Computed values

## Rh$_{5}$Ni$_{3}$ (#65)
PBEsol+DMFT results
largest lasting moment of a d shell in the paramagnet: 0.278 μB
largest instantaneous moment of a d shell: 1.304 μB
mass enhancement of the quasiparticles: 1.539

## MoCu$_{2}$ (#139)
optB88-vdW results
formation energy: 0.18 eV/atom